First-principles data

bare (111)-oriented rhodium surface, surface Rh atom (bonded to H and 9 Rh, and to Si of the adsorbate; 0.1 Å above the adsorbate-free surface's top heavy atom) beside intact adsorbed SiH(NMe2)3, surface coverage 1.01 nm⁻² by r2SCAN on r2SCAN+rVV10 geometries (remark: partly dissociated, with a bond stretched by over 18%; at best metastable, as a reacted form is lower) => Rh Bader charge (ground state) -0.04 e, QTAIM charge of Rh in the presence of the core hole, including the hole's charge -0.15 e